Computed values

NaGe₂H₃O in P3̄m1 by an optimally tuned hybrid with spin-orbit coupling -> theoretical band gap 2.65 eV